First-principles data

Within r2SCAN+rVV10, orthorhombic SrGeSe2 [Pmc2_1, #26] is found to have a density of 5.12 g/cm³, an energy above competing phases of 42 meV/atom and a cohesive energy of 4.15 eV/atom.
K2NiF4-type ZrBa2O4 was studied in DD-r2SCANH with spin-orbit coupling, where its theoretical band gap equals 5.7 eV.
orthorhombic Cu2GeTe2Se [Cmc2_1, #36] was studied in the study of doping limits (r2SCAN, against HSE06's band edges), where its n-type doping limit below the conduction-band bottom equals 0.00 eV and its p-type doping limit above the valence-band top equals -0.55 eV.
Within HSE06 hybrid DFT, orthorhombic V2SrO6 [Pnma, #62] is found to have a theoretical least direct gap of 4.35 eV and a theoretical band gap with spin-orbit coupling of 4.33 eV.
triclinic FeY16Se15S16 [P1, #1] was studied in r2SCAN meta-GGA (remark: the magnetic order is undecided), where its largest atomic moment equals 2.92 μB, its magnetisation equals 0.03 T, its size of the spin polarisation at Fermi level equals 9 % and its lead of parallel spins over the best other order equals 0.0 meV per magnetic atom.
An interstitial Zn atom (Zn(i)) in tetragonal Mo5B3 [I4/mcm, #140] was studied in r2SCAN meta-GGA (remark: with one B atom pushed out of its site), where its voltage for one added Zn atom equals -1.58 V and its volume that one added Zn atom takes up equals 15.6 Å³.
Within r2SCAN+rVV10, monoclinic In3Cu2La3 [C2/m, #12] is found to have a volume of 25 Å³/atom.
An interstitial P atom (P(i)) in monoclinic In2ZnAg2S5 [Cm, #8] was studied in r2SCAN, against HSE06's band edges, where its defect's donor level, below the conduction-band bottom equals 0.37 eV, its defect's acceptor level, above the valence-band top equals 1.02 eV and its defect's deepest level, from the nearer band edge equals 0.37 eV.
orthorhombic FeCuPb2Sr2O6 [Pmc2_1, #26] was studied in r2SCAN+U, where its formation energy equals -1.9 eV/atom.
rhombohedral Al2Zn3S6 [R3, #146] was studied in r2SCAN+rVV10, where its theoretical band gap equals 3.2 eV.
Within DFT (PBEsol), hexagonal GaZr4C3 [P6_3/mmc, #194] is found to have a formation energy of -0.9 eV/atom.
Within r2SCAN meta-GGA, a (211)-oriented surface of C15 Co2Zr [Fd-3m, #227] is found to have a surface energy of 2.4 J/m2.
Within r2SCAN meta-GGA, La2ZrS5 [Pnma] is found to have an electronic permittivity by r2SCAN of 8.19.
Within G₀W₀@r2SCAN, tetragonal SiSe2 [I-42d, #122] (atoms: as cut) is found to have a theoretical band gap by G0W0 of 3.90 eV. When SiSe2 (phase not stated) is measured, the band gap is 2.4 eV.
W15Mo16Mn [F-43m] was studied in r2SCAN meta-GGA, where its formation energy equals 0.0 eV/atom.
monoclinic ZnCu2GeTe3S [Cm, #8] was studied in HSE06 hybrid DFT, where its theoretical least direct gap equals 0.72 eV, its density equals 5.62 g/cm³ and its energy above competing phases equals 43 meV/atom.